IrSi (Pnma), MnP-type structure, axes b < a < c, in tension along [010], other stresses relaxed | r2SCAN meta-GGA | strain energy at 15% tensile strain: 60.7 meV per atom
amorphous In-Ga mixed oxide with a molar In-to-Ga ratio of 1:2, In atom (neighbours O at 2.09, 2.10, 2.14, 2.18, 2.26 and 2.36 Å; nearest metal Ga at 2.92 Å), non-defective cell, melt-quench realization 8 | LAK ΔSCF on r2SCAN geometries (remark: not checked against measurements; a learned potential made the glass) | In 3d binding energy relative to the average for indium in the defect-free film: -0.35 eV
4H-SiC:Mn (P63mc, [Mn] = 1.3×10²¹ cm⁻³, 2.78% of Si sites), periodic supercell, dopant charge state q = 0, k site next to 4 C, undoped r2SCAN cell parameters, site point group 3m, SOC not included | TASK on r2SCAN geometries (remark: not checked against measurements; another form is close in energy, and other methods may prefer it) | total spin moment per impurity: 3 μB | site-projected magnetic moment of Mn: 3.27 μB | magnetic moment on the neighbours of Mn: -0.42 μB
amorphous In-Zn mixed oxide with a molar In-to-Zn ratio of 2:1, O atom (bonded to 2 In and 2 Zn; 3.99 Å from the defect) at an O vacancy with one H 3.3 Å away (charge -1; as H on metal; the missing O was bonded to 3 In and 1 Zn; the metals nearest to the vacant site are In at 1.8 Å, In at 1.9 Å, In at 2.0 Å, In at 3.4 Å and In at 3.5 Å) | LAK on r2SCAN geometries (remark: such values missed their lab check; a learned potential made the glass; metals trap two of the electrons, and in HSE06 such forms are almost never as stable as charge +1) | ¹⁷O QCC (C_Q): 2.07 MHz
AlAs, point defect Re$_\text{Al}$ | G₀W₀@r2SCAN + r2SCAN relaxation energies (remark: spin-orbit coupling matters here, and is left out; less sure for a partly filled d or f shell; not converged with the cell's size; not checked against measurements) | ε(0/+1) − E$_{v}$: 0.98 eV
amorphous Ga-Zn mixed oxide with a molar Ga-to-Zn ratio of 5:1, Ga atom (bonded to 6 O; to 5 O without the defect; 2.80 Å from the defect) at interstitial H (charge -1; as a hydroxyl; nearest metals Zn at 2.5 Å, Ga at 2.5 Å, Ga at 2.6 Å, Ga at 2.6 Å and Ga at 2.8 Å) | r2SCAN meta-GGA (remark: such values missed their lab check; a learned potential made the glass; metals trap two of the electrons) | C_Q(⁷¹Ga): 11.8 MHz | quadrupolar asymmetry: 0.84
rutile GeO2 (P42/mnm), Au on Ge's site, charge -1, spin 1, about D2h symmetry, nucleus: Ge with 6 O at 1.84 to 1.91 Å, 3.44 Å from the atom with the most spin, mean of 4 alike | PBEsol on HSE06 geometries (remark: the isotropic part lacks core polarization) | ⁷³Ge Fermi contact hyperfine interaction: -1.01 MHz | b(⁷³Ge) (hyperfine tensor with A∥ = a + 2b): -0.14 MHz
initially clean Al(100) surface with Cl at a coverage of 12.6 × 10¹⁴ cm⁻², recoil ejection of AlCl from the surface, kick along the outward normal to the group fragment of 1 Al and 1 Cl as a whole with ligands that it shared with its neighbours, which has 4 Al-Al and 1 Cl-Al bonds to the surface and whose Al lies 3.74 Å below the highest atom, 1.27 nm² cell at 0 K | r2SCAN molecular dynamics (remark: not checked against measurements) | outward kinetic energy left to the fragment of 1 Al and 1 Cl once it has escaped (estimated after a recoil of 5.922 eV): 0.26 eV | outward kinetic energy left to the fragment of 1 Al and 1 Cl once it has escaped (estimated after a recoil of 6.352 eV): 0.64 eV | outward kinetic energy left to the fragment of 1 Al and 1 Cl once it has escaped (estimated after a recoil of 7.016 eV): 1.23 eV
shorted capacitor of tetragonal (P42/nmc) HfO2 (100) between O-ended RuO2(100) electrodes, 8 cation planes thick, clamped to the polar phase's lattice, pseudocubic indices, fourfold axis in the plane along the polar phase's long axis, rutile RuO2 strained to fit the film, abrupt single-domain model, at the wider of its two interfaces | r2SCAN+rVV10 (remark: not checked against measurements; the film's middle turned polar; an electrode reconstructed; the film reconstructed here) | interlayer spacing between the last cation layer of the film and the first electrode layer: 1.65 Å | buckling Δz of the first electrode plane: 0.44 Å | areal Bader charge density of the nearer half of the electrode: -1.34 e/nm² | average Bader charge of the film's outermost O atoms: -1.13 e | signed distance from the film's outermost cation plane to its outermost oxygen atom (outward positive): 1.10 Å
reaction SiH3CH3* → CH3* + SiH3* on Co/Si-terminated CoSi(100) precovered with 1.9 (EtCp) per nm², 1.56 nm² surface supercell | r2SCAN+rVV10//rev-vdW-DF2 (remark: the same calculation in rev-vdW-DF2 missed its lab check on clean surfaces' barriers; it may split as it lands; the slab's lower magnetic state isn't used) | activation barrier relative to the adsorbed reactant: 1.00 eV
SiO2 on Si0.75Ge0.25(110) strained to Si, Si dangling bond (backed by three Si, a centre of the Pb family) with added OH near the interface, 0.8 Å into the Si0.75Ge0.25 from interface 2 | HISS (remark: one site in one model; shallow levels aren't counted; a lower structure may be missing) | stable charge from the valence band maximum to the conduction band minimum of Si$_{0.75}$Ge$_{0.25}$: 0.00 e
surface reaction Ti(CH$_{3}$)_ads → Ti(CH$_{2}$)_ads + H_ads on Ti$_{5}$Si$_{3}$(0001), Si/Ti termination | r2SCAN+rVV10//rev-vdW-DF2 (remark: the same calculation in rev-vdW-DF2 missed its lab check; run without spin, with rev-vdW-DF2's change with spin added; the program warned about an electronic state) | activation barrier relative to the adsorbed reactant: 0.81 eV